DFT results

According to r²SCAN, B1 TiC (ε_[001] = +0.75%, uniaxial) has a lowest zone-centre optic mode frequency (negative when imaginary) of 490.3 cm⁻¹, a ρ_ph(300 K) in the ab plane of 11.91 uOhm cm, a c-axis electron-phonon resistivity at 300 K of 12.43 uOhm cm, an EPC constant λ of 0.210 and an average distance an electron travels between collisions at 300 K of 22.23 nm. When unstrained TiC (Fm-3m) is measured, the resistivity is 68.2 μΩ cm (298 K, 100% dense) and the resistivity is 58.8 μΩ cm (298 K).
According to r²SCAN, Sn2Mo2CGe3 (Pmm2) (remark: doubtful: it relaxed to a cell whose proportions differ from the given one's by over 8%) has a ΔE_f of 0.70 eV/atom.
At the r²SCAN level, Ge5C3 (Cm) (biaxial ε_∥ = -1%, (001) plane) shows a longest C bond length in the first coordination shell of 1.561 Å and a strain perpendicular to the (001) plane of 0.856 %.
According to LDA, PbAl2Si2O8 (P-3) (remark: doubtful) has a hole eff. mass (directional harmonic avg.) of 3.509 m_e.
According to r²SCAN, CdZn7S8 (P3m1) has a calculated bandgap energy of 2.20 eV.
At the PBEsol level, LiCu2VSeS3 (Cm) shows a ΔE_f of -0.75 eV/atom.
At the TASK level, In3Al2PAs4 (R3m) shows a hole eff. mass (directional harmonic avg.) of 0.223 m_e.
At the PBEsol level, B2 NiMn (Pm-3m) (remark: without LO-TO splitting) shows an ω_max(Γ) of 260 cm⁻¹.
At the HISS level, WTlOI2Br2 (C2/m) (remark: doubtful: it includes the strain energy of another functional's geometry) shows a formation energy referenced to the C2/m phases of WTlOBr4 and WTlOI4 of 2.128 meV per atom.
At the HSE06 level, RhAl (P4mm) shows a D(E) averaged from about 0.2 eV below to about 0.2 eV above E_F of 0.427 states/eV per atom.
At the PET-MAD-S 1.6+D3(BJ) (machine-learned potential) level, BaAl2S4 (Cccm) shows a lowest zone-centre optic mode frequency (negative when imaginary) of 44.69 cm⁻¹, an average lattice thermal conductivity at 300 K of 4.550 W/(m K) and an isotropic average of the lattice thermal conductivity tensor at 300 K in the absence of isotopic disorder of 4.607 W/(m K).
According to r²SCAN, ScAgS2 (C2) has a lattice parameter a of 6.462 Å, a b of 3.795 Å, a lattice constant c of 6.532 Å, a density ρ of 4.542 g/cm^3, a mean nearest-neighbour distance of 2.588 Å and a lattice angle β of the conventional cell of 97.99 deg.
At the HSE06 level, CsAlSi (P6_3/mmc) shows a calculated bandgap energy of 0.52 eV.
At the CHGNet 0.3.0 (machine-learned potential) level, FeCo2Sb (I4/mmm) (biaxial ε_∥ = -1%, (001) plane) shows an elastic strain energy of 0.471 meV per atom and an average in-plane stress (tensile positive) of -0.458 GPa.
According to r²SCAN, NiPt2Pd (P4/mmm) has a volume of 14.1 Å3/atom.
At the SCAN+rVV10 level, MoSi2C3 (Imm2) shows a ΔE_f of 0.21 eV/atom.